compound  space group  case  functional  remark  result
La$_2$Pd$_2$In  P4/mbm  -  r²SCAN  -  electronic DOS in a window of about ±0.2 eV centered on the Fermi energy 0.529 states/eV per atom; G$_{VRH}$ 28.21 GPa; isotropic Young's modulus in the Voigt–Reuss–Hill (VRH) scheme 75.21 GPa; C$_{11}$ 100.9 GPa; C$_{12}$ 59.38 GPa; C$_{13}$ 62.33 GPa
Ta$_2$NbN$_3$  P-6  biaxially strained by -0.75% in the (0001) plane  LAK  -  electronic DOS in a window of about ±0.2 eV centered on the Fermi energy 0.084 states/eV per atom
RuNi$_2$Si$_2$  I4/mmm  -  LDA  -  electronic DOS in a window of about ±0.2 eV centered on the Fermi energy 0.447 states/eV per atom
Hf$_3$Pt$_2$PdAl$_3$  P-62m  -  LDA  -  electronic DOS in a window of about ±0.2 eV centered on the Fermi energy 0.297 states/eV per atom
Ni$_2$Ge  P4/nmm  -  GGA-PBEsol  -  electronic DOS in a window of about ±0.2 eV centered on the Fermi energy 0.266 states/eV per atom
Ni$_2$Al$_3$  P-3m1  lattice fixed to that of Rh$_2$Al$_3$  TPSS  -  electronic DOS in a window of about ±0.2 eV centered on the Fermi energy 0.291 states/eV per atom
Mn2Pd4InAs  R-3m  on the lattice of Mn2Pd4InSb  HSE06  -  electronic DOS in a window of about ±0.2 eV centered on the Fermi energy 0.282 states/eV per atom; spin polarization near the Fermi level -17.10 %; highest spin magnetic moment among all atomic sites 4.527 Bohr magnetons
YAu$_2$GaAl  P4/nmm  biaxially strained by -0.8% in the (001) plane  r²SCAN  -  electronic DOS in a window of about ±0.2 eV centered on the Fermi energy 0.449 states/eV per atom; half-trace of the in-plane stress tensor (compression negative) -0.965 GPa
Re$_2$MoTe$_6$  C2/m  lattice fixed to that of Ta$_2$MoTe$_6$  rev-vdW-DF2  -  electronic DOS in a window of about ±0.2 eV centered on the Fermi energy 0.847 states/eV per atom
CdCuGe$_2$P$_3$As  P1  -  r²SCAN  -  electronic DOS in a window of about ±0.2 eV centered on the Fermi energy 0.490 states/eV per atom
B2 RhAl  Pm-3m  biaxially strained by -2% in the (110) plane  GGA-PBEsol  -  electronic DOS in a window of about ±0.2 eV centered on the Fermi energy 0.308 states/eV per atom; mean Fermi velocity ⟨v$_F$⟩ 5.212 10⁵ m/s; strain energy per atom 14.02 meV atom⁻¹; half-trace of the in-plane stress tensor (compression negative) -8.767 GPa
SrSnNb$_2$O$_6$  R3m  pressure: 4 GPa  HSE06  -  electronic DOS in a window of about ±0.2 eV centered on the Fermi energy 0.076 states/eV per atom
Ti$_5$Al$_2$C$_3$  R-3m  -  r²SCAN  doubtful  electronic DOS in a window of about ±0.2 eV centered on the Fermi energy 0.293 states/eV per atom
BaPbAu$_2$As$_2$  P-3m1  -  AM05  -  electronic DOS in a window of about ±0.2 eV centered on the Fermi energy 0.165 states/eV per atom
Ta$_2$SnSe$_4$  Imm2  biaxially strained by +2.4% in the (100) plane  SOGGA  -  electronic DOS in a window of about ±0.2 eV centered on the Fermi energy 0.382 states/eV per atom
C15 TiCr$_2$  -  -1.2% [111] uniaxial strain  r²SCAN  doubtful: the k-mesh, or the interpolation on it, may be too coarse  electronic DOS in a window of about ±0.2 eV centered on the Fermi energy 0.496 states/eV per atom